Simulation summary

crystal  symmetry  system  functional  density of electronic states g(E) within roughly 0.4 eV on either side of the Fermi level [states/eV per atom]
Si₃C₂  R3m  -  PBE+D3(BJ)  0.145
Si₃CGe₂  P3m1  Sb-on-Si substitution (SbSi) (next to 1 C), 1-in-12 replacement  PBE  0.161